Simulation summary

ScTiCu4GaAl (P4/mmm) was studied in r²SCAN, where its average Bader volume per Sc atom equals 10.2 Å3, its average Bader volume per Ti atom equals 10.2 Å3, its average Bader volume per Cu atom equals 16.1 Å3, its average Bader volume per Ga atom equals 14.9 Å3 and its average Bader volume per Al atom equals 11.2 Å3. Within r²SCAN+rVV10, TeS₇Br₂ (Pnma, orthorhombic) is found to have a V_zz at the Te nucleus of 35.5 ×10²¹ V/m² and a Te quadrupolar asymmetry parameter η_Q of 0.81. monoclinic CoSb2 (P21/c) was studied in r²SCAN, where its E_form equals -0.09 eV/atom. In the lab, it shows a formation enthalpy of -13 kcal/mol (single crystal, 298 K). Ti2Pd2Pt (Cmcm) was studied in r²SCAN, where its volume-normalized absorption cross section of a small nanosphere in water (400–700 nm) equals 9.3 μm²/μm³ and its volume-normalized absorption cross section of a small nanosphere in water (700–1350 nm) equals 5.7 μm²/μm³. Within r²SCAN, VPd3Pt2 (Cmmm) is found to have an average Bader volume per V atom of 9.5 Å3, an average Bader volume per Pd atom of 14.8 Å3 and an average Bader volume per Pt atom of 17.4 Å3. Within r²SCAN+rVV10, C₄H₁₀Cl₂FeN₂ (C2/c, monoclinic) is found to have an average Bader volume per N atom of 10.2 Å3, an average Bader volume per H atom of 5.7 Å3, an average Bader volume per Fe atom of 10.9 Å3, an average Bader volume per C atom of 7.6 Å3 and an average Bader volume per Cl atom of 28.9 Å3. Within r²SCAN, YSc2Au2 (P4/mbm) is found to have a first-neighbor distance r(Sc–Au) of 2.91 Å and a first-neighbor distance r(Y–Au) of 3.07 Å. Ce₄IrBr₅ (C2/m, monoclinic) was studied in r²SCAN+U, where its DOS at E_F equals 0.16 per eV per atom.